Within HSE06 on r2SCAN geometries, an O atom (of a hydroxyl; neighbours Zn at 2.06 Å (which has 5 O), Zn at 2.14 Å (6 O), In at 2.18 Å (6 O); H at 0.972 Å; 0.97 Å from the defect) at interstitial H (charge +1; as a hydroxyl; nearest metals Zn at 2.5 Å, Zn at 2.5 Å, Zn at 2.5 Å, In at 2.7 Å and In at 2.8 Å) in non-crystalline In-Zn oxide of metal composition In:Zn = 1:1 (remark: such values missed their lab check; a learned potential made the glass; includes a lasting rearrangement of the glass) is found to have an oxygen-17 quadrupolar coupling C_Q of -6.50 MHz and an EFG asymmetry parameter η of 0.02.